First-principles data

[SevenNet-l3i5 (machine-learned potential)] WGa12 (Im-3): bulk modulus = 55 GPa
[r²SCAN] monoclinic CaFO (C2/m, No. 12): bulk modulus = 94 GPa
[GGA-PBEsol] hexagonal PPdY (P6̄m2, No. 187): bulk modulus = 126 GPa
[r²SCAN] tetragonal NbO₄Yb (I4₁/amd, No. 141): bulk modulus = 150 GPa
[CAM-B3LYP] cubic CaLu₂O₄ (Fd3̄m, No. 227): bulk modulus = 129 GPa
[MACE-MPA-0 (machine-learned potential)] orthorhombic AlBaLi₂ (Cmcm, No. 63): bulk modulus = 19 GPa
[HSE] Ba2AlO4 (I4/mmm): bulk modulus = 94 GPa
[PET-MAD-S 1.6 (machine-learned potential)] Cd2BeS2Se (Imm2): bulk modulus = 65 GPa
[SevenNet-0 (machine-learned potential)] layered perovskite F₄MnRb₂: bulk modulus = 34 GPa
[HSE] tetragonal BeCdO₄Sn (I4̄, No. 82): bulk modulus = 95 GPa
[GGA-PBEsol] rhombohedral CoOSc₂ (R3̄m, No. 166): bulk modulus = 140 GPa
[MACE-MPA-0 (machine-learned potential)] hexagonal AsC₂SeZr₄ (P6̄m2, No. 187): bulk modulus = 149 GPa
[MACE-MPA-0 (machine-learned potential)] Sc4SnTe3 (Pm-3m), on the lattice of Sc4GeTe3: bulk modulus = 70 GPa
[HSE] trigonal LiNaS₄Ta₂ (P3̄m1, No. 164): bulk modulus = 91 GPa
[rigid-ion Morse (force field)] BaSrCr4O8 (P-31m) (remark: doubtful: it relaxed to a cell whose proportions differ from the given one's by over 8%): bulk modulus = 90 GPa
[r²SCAN] tetragonal MnPd₆Ti (P4/mmm, No. 123), 10 GPa: bulk modulus = 227 GPa
[PET-OMat-S (machine-learned potential)] tetragonal Al₄Pd₅Sc (P4/mmm, No. 123): bulk modulus = 137 GPa
[rev-vdW-DF2] monoclinic AlClS (P2₁/m, No. 11): bulk modulus = 16 GPa
[HSE] monoclinic HKSe (P2₁/m, No. 11), in the RbHSe lattice: bulk modulus = 6 GPa
[PET-MAD-S 1.6 (machine-learned potential)] hexagonal Cs₄KP₂Rb (P6̄m2, No. 187): bulk modulus = 13 GPa
[GGA-PBEsol] TiTa2Al2 (P4/mbm): bulk modulus = 161 GPa
[GGA-PBEsol] tetragonal VZr₈ (I4/mmm, No. 139) (remark: not the ground state; doubtful): bulk modulus = 95 GPa
[HSE] tetragonal Au₂PtSc₃ (P4/mmm, No. 123): bulk modulus = 123 GPa
[PET-OMat-S (machine-learned potential)] MnCoPd2Ni2 (P2/m): bulk modulus = 171 GPa
[r²SCAN] hexagonal CuMg₃Si₂Y₃ (P6̄2m, No. 189): bulk modulus = 74 GPa
[r²SCAN] trigonal AsIn₂P (P3m1, No. 156): bulk modulus = 62 GPa
[rev-vdW-DF2] monoclinic Br₆SnTi (C2/m, No. 12), in the SnZrBr₆ lattice: bulk modulus = 12 GPa
[GGA-PBEsol] rhombohedral GeSi₅ (R32, No. 155): bulk modulus = 90 GPa
[vdW-DF3-opt1] cubic BHf₄N₃ (Pm3̄m, No. 221): bulk modulus = 258 GPa
[GGA-PBEsol] TiPdCuIn (F-43m): bulk modulus = 150 GPa
[PET-OMat-S (machine-learned potential)] tetragonal Pt₇Ta (I4/mmm, No. 139): bulk modulus = 243 GPa
[GGA-PBEsol] cubic CuRuSc₂ (Fm3̄m, No. 225): bulk modulus = 128 GPa